Computed values

N(CH3)3 adsorbed on Al-terminated NiAl(100); detailed balance with unit sticking on optB88-vdW//rev-vdW-DF2 (remark: the same calculation in rev-vdW-DF2 missed its lab check on binding energies); log10 of the desorption rate constant in s⁻¹ (200 °C) 4.6; log10 of the desorption rate constant in s⁻¹ (300 °C) 6.7; log10 of the desorption rate constant in s⁻¹ (400 °C) 8.2
CH₄ on Al/Ru-terminated RuAl(110); detailed balance with unit sticking on optB88-vdW//rev-vdW-DF2 (remark: the same calculation in rev-vdW-DF2 missed its lab check on binding energies); log10 of the desorption rate constant in s⁻¹ (200 °C) 11.0; log10 of the desorption rate constant in s⁻¹ (300 °C) 11.3; log10 of the desorption rate constant in s⁻¹ (400 °C) 11.4